DFT results

## an adlayer of atomic H on Ru(0001), 1.02 nm² cell
rev-vdW-DF2 results
work function at an adsorbate density of 23.6 nm⁻²: 4.85 eV
Bader net charge per adsorbed species (mean) at 23.6/nm²: -0.13 e

## CH2CHCH2 on CoSi(100) with mixed Co/Si termination, surface cell area 1.17 nm²
rev-vdW-DF2 results
work function at an adsorbate density of 0.9 nm⁻²: 4.50 eV
Bader net charge per adsorbed species (mean) at 0.9/nm²: -0.68 e
work function at an adsorbate density of 1.7 nm⁻²: 4.29 eV
Bader net charge per adsorbed species (mean) at 1.7/nm²: -0.70 e
work function at an adsorbate density of 2.6 nm⁻²: 4.16 eV
Bader net charge per adsorbed species (mean) at 2.6/nm²: -0.73 e

## pseudomorphic Pd on bare c-TaN(100), 3 atomic layers
r2SCAN+rVV10 results
remark: includes a change of the substrate itself; a form with a torn or sheared substrate is lower; a soft, vacancy-free slab, unlike the real crystal; the slab's layers can slide, which moves energies by 0.2 eV
electron work function: 4.75 eV
nearest-neighbour distance between first-layer atoms and substrate N atoms: 2.16 angstrom
Bader partial charge per atom in the first layer: -0.27 e
absolute Hirshfeld spin moment per atom of the top layer: 0.00 Bohr magnetons
d-band center of the top layer relative to the Fermi level: -1.53 eV

## O-covered Al(111) at a coverage of 14.5 O atoms/nm², starting from the clean surface, 0.83 nm² surface cell
rev-vdW-DF2//r2SCAN+rVV10 results
remark: r2SCAN+rVV10 missed its lab check on level shifts
WF: 5.09 eV
modification-induced work function change, ΔΦ: 0.85 eV

## cubic iridium (Fm-3m, no. 225), unsupported 1.36-nm-thick nanosheet with (110) faces, made, 10-atomic-layer-thick film
RPBE on rescaled r2SCAN geometries results
remark: this method missed its lab check on elements' work functions
Φ: 4.82 eV

## pseudomorphic V film on Hf(0001), 2 atomic layers
r2SCAN+rVV10 results
remark: the slab's magnetism may be an artefact
electron work function: 3.50 eV
nearest-neighbour distance between first-layer atoms and substrate Hf atoms: 2.86 angstrom
absolute Hirshfeld spin moment per atom of the top layer: 2.34 Bohr magnetons
d-band center of the top layer relative to the Fermi level: 1.02 eV

## H-covered Ni(111) at a coverage of 1.6 H atoms/nm², starting from the clean surface, 0.62 nm² surface cell
rev-vdW-DF2//r2SCAN+rVV10 results
remark: r2SCAN+rVV10 missed its lab check on level shifts
WF: 5.36 eV
modification-induced work function change, ΔΦ: 0.01 eV

## an adlayer of C6H6 on Mo/N-terminated β-Mo2N(001), 1.62 nm² cell
rev-vdW-DF2 results
work function at an adsorbate density of 2.5 nm⁻²: 3.72 eV
Bader net charge per adsorbed species (mean) at 2.5/nm²: -0.81 e

## pseudomorphic Os film on Rh(100), 1 monolayer
r2SCAN+rVV10 results
electron work function: 5.61 eV
nearest-neighbour distance between first-layer atoms and substrate Rh atoms: 2.60 angstrom
Bader partial charge per atom in the first layer: 0.03 e
absolute Hirshfeld spin moment per atom of the top layer: 0.00 Bohr magnetons
d-band center of the top layer relative to the Fermi level: -1.63 eV

## cubic copper (Fm-3m, no. 225), unsupported 0.72-nm-thick nanosheet with (100) faces, made, 4 atomic layers thick, top surface covered by an ordered chlorine overlayer at 7.8 atoms nm⁻²
RPBE on rescaled r2SCAN geometries results
remark: this method missed its lab check on elements' work functions
average work function of the top and bottom surfaces: 4.80 eV

## cubic rhodium metal (Fm-3m, no. 225), unsupported 0.76-nm-thick nanosheet with (100) faces, made, 4 atomic layers thick, top surface covered by an ordered fluorine overlayer at 6.9 atoms nm⁻²
RPBE on rescaled r2SCAN geometries results
remark: this method missed its lab check on elements' work functions
average work function of the top and bottom surfaces: 5.60 eV

## Al(CH3) adlayer on the Mo(110) surface, surface cell area 1.12 nm²
rev-vdW-DF2 results
work function at an adsorbate density of 8.9 nm⁻²: 4.80 eV
Bader net charge per adsorbed species (mean) at 8.9/nm²: 0.48 e
work function at an adsorbate density of 9.8 nm⁻²: 4.78 eV
Bader net charge per adsorbed species (mean) at 9.8/nm²: 0.47 e
work function at an adsorbate density of 10.7 nm⁻²: 4.82 eV
Bader net charge per adsorbed species (mean) at 10.7/nm²: 0.48 e

## cubic Al1 Ir1 (Pm-3m, no. 221), unsupported 4.02-nm-thick nanosheet with (110) faces, made, 19-atomic-layer-thick film
r²SCAN results
remark: this method missed its lab check on elements' work functions
Φ: 5.10 eV

## hexagonal tungsten carbide (P-6m2, no. 187), unsupported 0.73-nm-thick nanosheet with (11-20) faces, made, 5-atomic-layer-thick film
r²SCAN results
remark: this method missed its lab check on elements' work functions; magnetic here, unlike the bulk, perhaps spuriously
Φ: 4.77 eV

## Br-covered Ag(100) at a coverage of 6.0 Br atoms/nm², starting from the clean surface, 1.33 nm² surface cell
RPBE//r2SCAN+rVV10 results
remark: r2SCAN+rVV10 missed its lab check on level shifts
WF: 5.36 eV
modification-induced work function change, ΔΦ: 1.31 eV

## bare (110) face of tungsten, inhibitor layer of (diethylamino)trimethylsilane (bound by SiMe3(NEt2) → SiC7H18N* + ½ H2), surface cell area 1.48 nm², 0.7 molecules nm⁻²
r2SCAN+rVV10 results
electron work function: 3.71 eV

## pseudomorphic Ru overlayer on bare WC(0001)-W, 3 atomic layers
r2SCAN+rVV10 results
electron work function: 4.81 eV
nearest-neighbour distance between first-layer atoms and substrate W atoms: 2.72 angstrom
Bader partial charge per atom in the first layer: -0.31 e
absolute Hirshfeld spin moment per atom of the top layer: 0.00 Bohr magnetons
d-band center of the top layer relative to the Fermi level: -1.46 eV

## NO on RhAl(110) with mixed Al/Rh termination, surface cell area 1.01 nm²
rev-vdW-DF2 results
remark: at best metastable in rev-vdW-DF2
work function at an adsorbate density of 15.8 nm⁻²: 6.39 eV
Bader net charge per adsorbed species (mean) at 15.8/nm²: -0.57 e

## cubic cobalt aluminide (Pm-3m, no. 221), unsupported 1.87-nm-thick nanosheet with (111) faces, made, 23 atomic planes, top and bottom surfaces terminated by aluminum
RPBE on rescaled PBEsol geometries results
remark: this method missed its lab check on elements' work functions
Φ: 4.50 eV

## NiSi2 (Fm-3m), free-standing 0.31 nm thick (111) film, 3 atomic layers, both faces Si-terminated and cut 0.78 Å above the next Ni layer
PBEsol on rescaled r2SCAN geometries results
remark: this method missed its lab check on elements' work functions
Φ: 4.43 eV

## coherent epitaxial Pt layer on the clean θ-TaN(0001) surface with Ta as the outermost substrate layer, 3 atomic layers
r2SCAN+rVV10 results
remark: the slab's magnetism may be an artefact
electron work function: 5.74 eV
nearest-neighbour distance between first-layer atoms and substrate Ta atoms: 2.72 angstrom
Bader partial charge per atom in the first layer: -0.54 e
absolute Hirshfeld spin moment per atom of the top layer: 0.44 Bohr magnetons
d-band center of the top layer relative to the Fermi level: -2.10 eV

## layer of NH3 adsorbed on the nitrogen-terminated (10-11) face of epsilon-TaN, surface cell area 1.12 nm²
rev-vdW-DF2 results
remark: the program warned about an electronic state
work function at an adsorbate density of 7.1 nm⁻²: 2.20 eV
Bader net charge per adsorbed species (mean) at 7.1/nm²: -0.08 e

## atomic H overlayer on the Al-terminated (001) plane of theta-phase CuAl2, surface cell area 1.46 nm²
rev-vdW-DF2 results
work function at an adsorbate density of 8.2 nm⁻²: 4.71 eV
Bader net charge per adsorbed species (mean) at 8.2/nm²: -0.77 e
work function at an adsorbate density of 10.9 nm⁻²: 5.16 eV
Bader net charge per adsorbed species (mean) at 10.9/nm²: -0.75 e
work function at an adsorbate density of 19.2 nm⁻²: 5.97 eV
Bader net charge per adsorbed species (mean) at 19.2/nm²: -0.74 e

## cubic ruthenium aluminide (Pm-3m, no. 221), unsupported 1.9-nm-thick nanosheet with (110) faces, made, 9 atomic layers thick, top surface covered by an ordered nitrogen overlayer at 7.9 atoms nm⁻²
r²SCAN results
remark: this method missed its lab check on elements' work functions
average work function of the top and bottom surfaces: 5.26 eV

## N(CH3)2 adlayer on the Si-terminated ZrSi2(021) surface (c < a < b), surface cell area 0.92 nm²
rev-vdW-DF2 results
remark: the surface itself rearranges; a forced packing, past saturation
work function at an adsorbate density of 6.6 nm⁻²: 2.96 eV
Bader net charge per adsorbed species (mean) at 6.6/nm²: -0.79 e

## NH adlayer on the Co(0001) surface, surface cell area 0.85 nm²
rev-vdW-DF2 results
work function at an adsorbate density of 15.3 nm⁻²: 2.17 eV
Bader net charge per adsorbed species (mean) at 15.3/nm²: -0.60 e
work function at an adsorbate density of 16.5 nm⁻²: 2.03 eV
Bader net charge per adsorbed species (mean) at 16.5/nm²: -0.58 e
work function at an adsorbate density of 18.8 nm⁻²: 1.86 eV
Bader net charge per adsorbed species (mean) at 18.8/nm²: -0.57 e

## an adlayer of CHC on Si/Ti-terminated C54-TiSi2(131) (axes a < b < c), 1.11 nm² cell
rev-vdW-DF2 results
remark: the surface itself rearranges
work function at an adsorbate density of 6.3 nm⁻²: 4.29 eV
Bader net charge per adsorbed species (mean) at 6.3/nm²: -1.71 e
work function at an adsorbate density of 8.1 nm⁻²: 3.93 eV
Bader net charge per adsorbed species (mean) at 8.1/nm²: -1.53 e
work function at an adsorbate density of 9.0 nm⁻²: 3.82 eV
Bader net charge per adsorbed species (mean) at 9.0/nm²: -1.47 e

## orthorhombic titanium monosilicide (Pnma, no. 62), unsupported 0.18-nm-thick nanosheet with (010) faces, made, 1 monolayer
RPBE on rescaled r2SCAN geometries results
remark: this method missed its lab check on elements' work functions; partly reconstructed from the ideal cut; counted from a Fermi level inside its gap
Φ: 4.16 eV

## pseudomorphic Ti film on Pd(111), 2 atomic layers
r2SCAN+rVV10 results
remark: the slab's magnetism may be an artefact
electron work function: 4.23 eV
nearest-neighbour distance between first-layer atoms and substrate Pd atoms: 2.65 angstrom
absolute Hirshfeld spin moment per atom of the top layer: 1.23 Bohr magnetons
d-band center of the top layer relative to the Fermi level: 1.29 eV

## Mo single atom on freestanding graphene with a V_6 hole (one C6 ring removed) edged by 6 substitutional N atoms, landing site, 66 atoms in the sheet supercell
r2SCAN+rVV10 results
work function on the adatom side of the sheet: 4.01 eV

## MoSi2 (I4/mmm), free-standing 3.13 nm thick (001) film, 24 atomic layers, both faces Si-terminated and cut 1.29 Å above the next Mo layer
r²SCAN results
remark: this method missed its lab check on elements' work functions
Φ: 4.60 eV

## pseudomorphic hafnium on a bare TiN (100) surface, 2 atomic layers
r2SCAN+rVV10 results
electron work function: 4.28 eV
nearest-neighbour distance between first-layer atoms and substrate N atoms: 2.23 angstrom
absolute Hirshfeld spin moment per atom of the top layer: 0.58 Bohr magnetons
d-band center of the top layer relative to the Fermi level: 1.73 eV